Crystal; Space group; System; Functional; Result
W4SnS10; Cm; -; r²SCAN+D3(BJ); "lattice constant a 12.41 Å; lattice constant b 3.236 Å; lattice constant c 14.72 Å; density 6.830 g/cm³; mean distance to the nearest neighbour 2.416 Å; β of the conventional cell 105.1 °"
Ti4NbAl11; P4mm; neutral Al vacancy (site 4 of 7), 64-atom cell; MS0; density of states within about 0.4 eV of the Fermi level 0.433 states/eV per atom
LaSnSbO6; P312; (11-20) surface, 5.3 Å film; DFT-PBEsol; ionization potential 7.04 eV
half-Heusler PbAuEr; -; -; rMS-RPBEl; "density of states within about 0.4 eV of the Fermi level 1.598 states/eV per atom; spin polarisation near the Fermi level -86.11 %; largest spin moment on one atom 2.662 μB"